DFT results

Calculations on SrCu(AsO₄)F [#19] with Boltzmann equation in r²SCAN+U yield an average frequency-normalised phonon broadening at 300 K at the r2SCAN+U level of 9.3 %.

With Boltzmann equation in r²SCAN+U, we obtain for LaMoO₃ [#62] (temperature: 300) an average frequency-normalised phonon broadening at 300 K at the r2SCAN+U level of 2.2 % and a coherence fraction κ_C/κ_L at 300 K (r2SCAN+U, BTE) of 7.16 %.

Calculations on YMoO₃ [#62] with Boltzmann equation in r²SCAN+U yield an average frequency-normalised phonon broadening at 300 K at the r2SCAN+U level of 6.5 %.

With Boltzmann equation in r²SCAN+U, we obtain for magnesium chromite (MgCr₂O₄) [#227] an average frequency-normalised phonon broadening at 300 K at the r2SCAN+U level of 0.4 %.